Simulation summary

According to r²SCAN, monoclinic In$_{4}$Al$_{2}$P$_{2}$Sb$_{3}$As [Pm] has a mean interatomic distance between arsenic and its 4 nearest neighbouring atoms of 2.634 Å and a mean interatomic distance between antimony and its 4 nearest neighbouring atoms of 2.756 Å. According to BLYP, the point defect Pt$_{\mathrm{Pd}}$ (next to 3 La and 6 Zn) in monoclinic La$_{3}$Pd$_{4}$Zn$_{4}$ [C2/m] (1 in 12) has a near-Fermi-level density of states (DOS, window half-width ≈ 0.4 eV) of 0.551 states/eV per atom. At the r2SCAN+rVV10 level, a sheet of HfZrSnSe6 [R3] (2 layers) shows a cleavage energy of 0.3 J/m². At the LDA level, a two-dimensional (2D) nanosheet of Sn$_{3}$CuO$_{4}$ (remark: doubtful) shows a WF of 4.9 eV. At the HISS level, rhombohedral RbScS$_{2}$ [R$\bar{3}$m] shows a calculated E$_{g}$^dir of 4.240 eV. According to r²SCAN, triclinic LaSeO$_{3}$F(010) surface [P$\bar{1}$] (13.4 Å film) has a mean nearest-neighbour (NN) spacing of 1.908 Å, a distance between the top and bottom atomic planes of the slab of 12.27 Å and a minimum atomic pair distance r$_{min}$ of 1.691 Å. According to BEEF-vdW, the (010) surface of Ag2SbF8 [C2/m] (7.7 Å film) has a near-Fermi-level density of states (DOS, window half-width ≈ 0.2 eV) of 0.335 states/eV per atom. At the GGA-PBEsol level, the neutral point defect Va$_{\mathrm{Tl}}$ (6-fold site) in monoclinic Fr$_{2}$Tl$_{3}$I$_{5}$ [C2/m] (30-atom cell) shows a calculated max. energy gap near E$_{F}$ of 2.548 eV and a calculated occupied-unoccupied gap of 0.000 eV.